| crystal | symmetry | system | functional | surface formation energy [J m⁻²] | observed |
|---|---|---|---|---|---|
| GaInZnGeAs4 (010) surface | Pc | - | r2SCAN | 0.48 | - |
| YZnAl | P63/mmc | (10-14) surface | r2SCAN | 1.19 | - |
| PbDy3B (110) surface | Pm-3m | - | PBEsol | 1.31 | - |
| CuNiSc2 (331) surface | Fm-3m | without spin polarization | r2SCAN+rVV10 | 1.68 | - |
| Sn3In3Li2 (132) surface | Imm2 | - | r2SCAN | 0.60 | - |
| Sb3AsO6 (30-1) surface | P21 | - | r2SCAN+rVV10 | 0.63 | - |
| SrCaHgSn | P4/nmm | (112) surface | r2SCAN | 0.64 | - |
| hexagonal diamond elemental silicon (0001) surface | P63/mmc | - | r2SCAN | 1.80 | Si (Fd-3m): surface energy = 1.24 J/m² |
| GaZnBa4N4 (010) surface | Cmmm | - | r2SCAN+rVV10 | 0.65 | - |
| lithium platinate (Li2PtO3) | Fddd | (101) surface plane | r2SCAN | 1.61 | - |
| ZnCdMg14O16 (110) surface | P4/mmm | - | r2SCAN | 2.02 | - |
| Pb6TeO12 (10-11) surface | R3 | - | r2SCAN | 0.42 | - |